Simulation summary

MgLi$_2$ intermetallic in Fd$\bar{3}$m by PBEsol (remark: doubtful) => min. optical phonon freq. at Γ (imag. as negative) 67.87 1/cm
wurtzite mercury telluride in P6$_3$mc, (11$\bar{2}$0)-plane biaxial strain: +1.5%, cell clamped out of plane by Stillinger-Weber (force field) => min. optical phonon freq. at Γ (imag. as negative) 37.81 1/cm
NiCoRuAl3 in P4mm by PET-OMat-S (machine-learned potential) => min. optical phonon freq. at Γ (imag. as negative) 134.5 1/cm
LiRh in P-6m2, -3% biaxial strain in the (0001) plane by SevenNet-l3i5 (machine-learned potential) => min. optical phonon freq. at Γ (imag. as negative) 104.8 1/cm
alpha-GeTe in R3m, +3% biaxial strain in the (0001) plane by r2SCAN+rVV10 => min. optical phonon freq. at Γ (imag. as negative) 55.41 1/cm
zirconium titanium nitride Zr$_2$Ti$_3$N$_5$ in C2/m by PET-OMAD-S (machine-learned potential) => min. optical phonon freq. at Γ (imag. as negative) 148.5 1/cm
tungsten molybdenum sulfide WMoS$_4$ in P$\bar{6}$m2, (0001) biaxial strain, ε = -2% by GFN1-xTB (tight binding) (remark: doubtful: it relaxed to a cell whose proportions differ from the given one's by over 8%) => min. optical phonon freq. at Γ (imag. as negative) 24.31 1/cm
CdCl2-type CoCl2 in R-3m, +1.6% uniaxial strain along [11-20], other dimensions held by rVV10 => min. optical phonon freq. at Γ (imag. as negative) 148.7 1/cm
ZnCdSSe in Pmm2, -0.8% uniaxial deformation along [001] by Stillinger-Weber (force field) => min. optical phonon freq. at Γ (imag. as negative) 126.2 1/cm
indium scandium aluminum oxide In$_2$ScAlO$_4$ in P$\bar{3}$m1 by r2SCAN => min. optical phonon freq. at Γ (imag. as negative) 44.59 1/cm
yttrium scandium aluminum nitride Y$_2$ScAlN$_4$ in I4/mmm by PBE => min. optical phonon freq. at Γ (imag. as negative) -279.1 1/cm
Ba2Cu2PSb in P-6m2 by PET-OMAD-S (machine-learned potential) => min. optical phonon freq. at Γ (imag. as negative) 66.43 1/cm
HgCdSeTe in R3m by LDA => min. optical phonon freq. at Γ (imag. as negative) 24.38 1/cm
Ga$_7$P$_6$As in R3m by PET-MAD-S 1.6 (machine-learned potential) => min. optical phonon freq. at Γ (imag. as negative) 41.54 1/cm
rubidium gold selenide RbAu$_3$Se$_2$ in P$\bar{3}$m1, (0001) biaxial strain, ε = +1.2% by PBEsol => min. optical phonon freq. at Γ (imag. as negative) 35.25 1/cm, average ε$_∞$ 7.255, directionally averaged long-wavelength refractive index 2.693
bismuth oxyselenide in I4/mmm, -0.75% uniaxial deformation along [001] by PBEsol => min. optical phonon freq. at Γ (imag. as negative) 57.99 1/cm
In3SbP2 in I-4m2 by WC => min. optical phonon freq. at Γ (imag. as negative) 40.77 1/cm
gallium aluminum arsenide GaAl$_2$As$_3$ in Cc by PBEsol => min. optical phonon freq. at Γ (imag. as negative) 62.38 1/cm
cubic barium stannate, +1.5% uniaxial deformation along [110] by PBEsol => min. optical phonon freq. at Γ (imag. as negative) 116.3 1/cm
scandium yttrium nitride Sc$_3$Y$_2$N$_5$ in I4/mmm by PBEsol => min. optical phonon freq. at Γ (imag. as negative) 126.5 1/cm
magnesium hafnium sulfide MgHfS$_3$ in P4mm by PET-OMAD-S+D3(BJ) (machine-learned potential) => min. optical phonon freq. at Γ (imag. as negative) -38.45 1/cm
CoPd intermetallic in P$\bar{6}$m2, -1.5% uniaxial deformation along [0001] by MACE-MPA-0 (machine-learned potential) => min. optical phonon freq. at Γ (imag. as negative) 132.1 1/cm
zirconium titanium nitride Zr$_3$TiN$_4$ in P4/mmm by PBE => min. optical phonon freq. at Γ (imag. as negative) 137.5 1/cm
tantala in Cmmm, uniaxial [010] strain of +2%, laterally clamped by PBEsol => min. optical phonon freq. at Γ (imag. as negative) 42.33 1/cm
CuCrTe2 in P-3m1 by PET-OMat-S (machine-learned potential) => min. optical phonon freq. at Γ (imag. as negative) 57.99 1/cm
AgPb$_2$Sn$_2$ intermetallic in Ccc2 by PET-OMAD-S (machine-learned potential) => min. optical phonon freq. at Γ (imag. as negative) 17.15 1/cm
ZnHgSeTe in Pmm2, +1% biaxial strain in the (100) plane by Stillinger-Weber (force field) => min. optical phonon freq. at Γ (imag. as negative) 79.50 1/cm
BiSbSe$_3$ in R3m by PET-OMAD-S+D3(BJ) (machine-learned potential) => min. optical phonon freq. at Γ (imag. as negative) 52.03 1/cm
tungsten molybdenum oxide WMoO$_6$ in Pmm2 by PET-OMat-S (machine-learned potential) => min. optical phonon freq. at Γ (imag. as negative) -278.2 1/cm
lithium bismuth bromide LiBiBr$_6$ in R$\bar{3}$ by PET-MAD-S 1.6 (machine-learned potential) => min. optical phonon freq. at Γ (imag. as negative) 35.11 1/cm
HgZnTe2 in P-4m2, -2.25% uniaxial strain along [110], other dimensions held by PBE+D4 => min. optical phonon freq. at Γ (imag. as negative) -98.09 1/cm
wurtzite zinc oxide, sheared by +1.5% between the [11$\bar{2}$0] and [0001] axes by LDA => min. optical phonon freq. at Γ (imag. as negative) 94.44 1/cm